Calculated properties

Formula & Space group & Case & Method & Remark & Result \\
\hline
AlNiLa & P6̄2m & - & MN12-L & - & density of states within about 0.2 eV of the Fermi level 0.710 states/eV per atom \\
Ag₂CuAu₃ & C2/m & uniaxial strain ε = +3% along [010] & HSE12s+SOC & - & calculated band gap 0.00 eV \\
SnGe3Si6 & I-4m2 & -1% uniaxial strain along [110] & PET-MAD-S 1.6 (machine-learned potential) & - & energy relative to the unstrained cell 0.550 meV/atom; uniaxial stress, positive in tension -0.817 GPa \\
AgYS₂ & P4̄2₁m & - & DFT (PBEsol) & - & energy of formation -1.39 eV per atom \\
Ga₂B₄N₃P₃ & C222 & - & DFT-LDA & - & volume 10.2 Å³ per atom \\
AlPt₂Nb & P4/mmm & - & HSE06 hybrid DFT & - & elastic constant C13 202.1 GPa; elastic constant C33 306.7 GPa; elastic constant C44 134.6 GPa; Poisson's ratio (Hill average) 0.330; longitudinal speed of sound in a polycrystal 4.994 km/s; transverse speed of sound in a polycrystal 2.518 km/s \\
Al₃N₂Sb & P3m1 & constrained to the Al₃N₂As lattice & PET-OMAD-S (machine-learned potential) & - & lowest optical phonon at the zone centre (negative if imaginary) -71.40 cm⁻¹ \\
YCu2Al3 & P6/mmm & - & MACE-MPA-0 (machine-learned potential) & - & volume 16.8 Å³ per atom \\
InGa4Sb3P2 & Imm2 & - & DFT (PBEsol) & - & longitudinal speed of sound in a polycrystal 4.443 km/s; transverse speed of sound in a polycrystal 2.531 km/s; elastic Debye temperature 282.9 K \\
BaHOAt & C2/m & - & DFT (PBEsol) & - & calculated band gap 3.05 eV \\
Ti₂VHfS₈ & P3m1 & - & r2SCAN meta-GGA & - & net moment 0.08 μB per atom \\
Cd₅Mg₂STe₆ & R3m & -1.2% isotropic strain within the (0001) plane & B3LYP+SOC & - & calculated band gap 1.10 eV \\
TaTi3S4Se4 & P3m1 & - & DFT-LDA & doubtful: it includes the strain energy of another functional's geometry & energy of formation -1.08 eV per atom \\
In₂ZnSr₃ & P4/mmm & - & r2SCAN meta-GGA & - & resistivity times mean free path, ρλ (along c) 13.32 10⁻¹⁶ Ω m² \\
titanium(II) selenide & P6₃/mmc & - & PBEsol+D3(BJ) & without LO-TO splitting & top optical phonon 293 cm⁻¹ \\
ReRuRhGe & F-43m & - & DFT (PBEsol) & without LO-TO splitting & top optical phonon 156 cm⁻¹ \\